Compound & Space group & System & Theory & Remark & Result \\
\hline
InGaSe2 & - & two-dimensional crystal, two layers, turned 180°, Se over In & r²SCAN+rVV10 & doubtful & electron affinity (EA) 4.61 eV \\
Sn2Ge2Se2TeS & No. 6 & 1 + 1 superlattice & rVV10 & - & reciprocal of the direction-averaged inverse hole effective mass 0.478 mₑ \\
SnSe2 & - & two-dimensional crystal & r2SCAN & - & electron affinity (EA) 5.21 eV \\
TaNbCN & P321 & 1 + 1 superlattice & PET-MAD-S 1.6 (machine-learned potential) & - & bulk modulus B0 278 GPa \\